First-principles data

| compound | system | theory | minimum Ir-O distance [angstrom] | minimum Ir-I distance [angstrom] |
|---|---|---|---|---|
| gaseous IrO2I2⁺ | singlet, rearranged, cation of: diiododioxoiridium | ωB97X-D3(BJ) | 1.658 | 2.527 |